Compound & Space group & System & Functional & Remark & Magnetic moment [μB per atom] \\
\hline
GdB$_{2}$ (gadolinium diboride) & - & slab cut parallel to the (11$\bar{2}$0) plane, approx. thickness 8 Å, Hf instead of the outermost Gd & HSE06 & - & 1.41 \\
CuTa$_{2}$O$_{6}$ (copper(II) tantalate) & P$\bar{1}$, no. 2 & (100) surface plane, 3.6 Å thick film & PBEsol & not the ground state & 0.11 \\
Pt$_{2}$FeTi(100) slab & I4/mmm, no. 139 & 7.7 Å thick film & WC & doubtful & 0.57 \\
CoNi2Zn & R-3m & (11-20) surface, 6.3 Å film & PBEsol & - & 0.66 \\